Calculated properties

isolated slab with 12 metal-atom layers built from bulk ferroelectric Pca21 ZrO₂ in the (101) orientation, polarization along c, per 37 Å² cell: 3 H₂O on each side, 1 H⁺ removed from the positive side and added to the negative side by r2SCAN+rVV10 (remark: not checked against measurements; sensitive to the arrangement of H; the k-mesh can miss a band edge) → IE (positive polar face) 5.53 eV, ionization energy (IE) at the face with negative polarization charge 5.39 eV, Eea (positively polarised face) 1.34 eV, χ (P⁻ surface) 1.20 eV, theoretical energy band gap (counting any surface states) 4.19 eV
free-standing (100) slab of nonpolar orthorhombic (Pbcn) Hf₀.₅Zr₀.₅O₂ with 6 cation layers, indexing cell: 4.9 × 5.7 × 5.2 Å, cation order: alternating Hf/Zr planes, H₂O coverage: 1 per 30 Å² cell on each face by r2SCAN+rVV10 (remark: not checked against measurements; sensitive to the arrangement of H; the k-mesh can miss a band edge) → average ionization potential of the two surfaces 6.80 eV, mean electron affinity of the two faces 2.44 eV, theoretical energy band gap (counting any surface states) 4.36 eV